Simulation summary

At the LAK level, Al replacing Ti in the TiN(001) / a-HfO2 / TiN(001) stack with 5.2 O atoms per nm² in excess (mixed N/O site (5 N, 1 O), 0.9 Å from the electrode's outermost plane at interface 1, 8.6×10¹³ cm⁻²) (remark: one site in one model; the defect moves or rebonds away from this site; includes another atom's leaving its site; includes a wider rearrangement of the stack; not checked against measurements) shows a formation energy at the Fermi level of the electrode, with fcc Al and hcp Ti as reservoirs of 0.71 eV.